First-principles data

formula	symmetry	case	theory	remark	result
decomposition of surface-bound MoOCl4 to surface-bound MoOCl3 and Cl on Mo(110) with 7.1 coadsorbed CH3 per nm²	-	A = 1.12 nm²	r2SCAN+rVV10//rev-vdW-DF2	the same calculation in rev-vdW-DF2 missed its lab check on clean surfaces' barriers; the barrier may be too high, as the path starts above the reactants' lowest state; the layer rearranges into a higher form than its reference, and a lower one may exist; the clean surface's value is doubtful	transition-state destabilization relative to the clean surface, both energies referenced to the gas (positive = less stable) 3.90 eV
Mn in place of one Ir atom 4.6 Å below the stepped Ir(211) surface	-	-	RPBE on rescaled rev-vdW-DF2 geometries	the same calculation in rev-vdW-DF2 missed its lab check on pure metals	substitutional formation energy referenced to a free Mn atom and solid Ir -3.86 eV
Sr-doped m-ZrO2 (P21/c, 6.25% cation substitution, charge-compensating vacancies at 3.12% of O sites, dopants sequentially filling neighboring cation planes normal to the polar-phase b axis)	-	Zr30Sr2O62 periodic cell, no epitaxial constraint, relaxed lattice	HSE	not checked against measurements	mean high-frequency relative permittivity 4.40
amorphous In-Ga-Zn-O (In:Ga:Zn = 2:1:1)	-	O atom (bonded to 2 In and 2 Zn; 2.51 Å from the defect) at interstitial H (charge -1; as H on metal; nearest metals In at 1.8 Å, In at 2.3 Å, Zn at 2.4 Å, Zn at 3.0 Å and Zn at 3.1 Å)	r²SCAN	such values missed their lab check; a learned potential made the glass; usually not the lowest form at this charge	¹⁷O quadrupole coupling constant (C_Q) -1.51 MHz; η (EFG) 0.83
Ge (germanium)	-	Zn_i diffusion, path: the lowest for long-range travel, charge +2	GGA-PBEsol	the same calculation in r2SCAN missed its lab check	ΔVm (> 0 if the migration barrier rises under compression) 3.9 Å^3; slope of migration energy vs. tensile biaxial strain in the (001) plane -19 meV/%; smallest signed change in migration barrier per unit tensile strain over all orientations, uniaxial stress along [110] -14 meV/%; maximum strain derivative of the migration barrier over orientations, uniaxial stress along [110] (tensile strain positive) -4 meV/%
clean (111) surface of copper	-	tetrakis(ethylmethylamido)hafnium adsorbed on a full inhibitor layer of butanethiol (bound by BuSH → C4H9S* + ½ H2; 6.1 per nm²), A = 1.48 nm², P = 10 Pa	transition-state theory on r2SCAN+rVV10	not checked against measurements; with estimated vibrations	log10 of the equilibrium fractional coverage by the intact molecule at 250 °C, ignoring reactions -11.9
one Cl atom on free-standing graphene with a six-atom hole (one ring) whose 6 rim atoms each carry one H	-	at the saddle point for passage through the sheet	r2SCAN+rVV10	the spin state depends on the k-mesh	total spin magnetic moment 0.00 Bohr magnetons
reaction SiN(C(CH3)(NCH3))(CH3)* → Me-amd* + Si* on Ni-terminated δ-Ni2Si(100) (axes b < a < c)	-	Me-amd: N,N'-dimethylacetamidinate	r2SCAN+rVV10//rev-vdW-DF2	the same calculation in rev-vdW-DF2 missed its lab check; the surface itself rearranges	activation energy from the adsorbed reactant 0.61 eV
gaseous GeCl3(OiPr)⁺	-	doublet, cation of: trichloro(isopropoxy)germane	ωB97X-D3(BJ)	the ion is at best metastable	ZPE 2.747 eV
interstitial H in amorphous In-Ga-Zn oxide (In:Ga:Zn = 4:2:3)	-	-	HSE	a learned potential made the glass; not checked against measurements; the RPA puts such levels lower in energy	intersite standard deviation of the (+1/-1) level position (hydride centres only in the -1 state) 0.21 eV
polar orthorhombic (Pca21) ZrO2 with Mg on 3.12% of the cation sites and compensating vacancies on 1.56% of the O sites	-	(111) film, equibiaxial strain 0%, one SQS realization, cell contents Zr31MgO63	HSE06 on r2SCAN+rVV10 geometries	not checked against measurements	calculated band-gap energy (counting any defect levels) 5.14 eV
monoclinic ZrO2	P21/c	C on O's site, charge -1, spin 1/2, on the O site with 4 Zr at a mean 2.21 Å, about C1 symmetry, nucleus: O with 4 Zr at 2.14 to 2.32 Å, 2.69 Å from the atom with the most spin	HSE	this charge is never the stable one	p contribution to the site's PAW-sphere spin magnetisation 0.025 electrons
loss of NH3⁺ from gaseous GaCl(NH3)⁺ to leave neutral GaCl	-	-	ωB97M-V//ωB97X-D3(BJ)	not checked against measurements	fragmentation energy at 0 K 2.35 eV
gaseous BMe2(dmp)	-	dmp: 3-dimethylaminopropyl	PBE0-D3(BJ)	-	total dipole moment 4.03 D; E_HOMO -7.06 eV; calculated E_gap (HOMO-LUMO) 6.73 eV; zero-point energy (ZPE) 654.2 kJ/mol; standard molar entropy at 298 K 411 J/(mol K); harmonic ν̃ of the most intense IR band 3069 cm^-1
Si(NH2)2F-NH2 (silicon nitride cluster model) + H2O at the first intermediate of H3PO4-assisted Si-N cleavage in aqueous solution	-	3 further explicit waters, etchant at 1 mol/L, associative path; at this point: adduct	B3LYP-D4/C-PCM	-	distance between the central Si and the leaving N 1.964 Å; Si–O distance to the incoming group 1.757 Å; bond angle between the newly attached and departing groups 87 degrees
CH3CHCH2N(CH3)CH3 on Ni/Si-terminated NiSi(111)	-	-	rev-vdW-DF2	-	minimum bond length from adsorbed-species carbon to surface silicon 1.93 Å; minimum bond length from adsorbed-species nitrogen to surface nickel 2.22 Å; r_max(C–C), adsorbate-internal bonds 1.53 Å; r_max(C–N), adsorbate-internal bonds 1.49 Å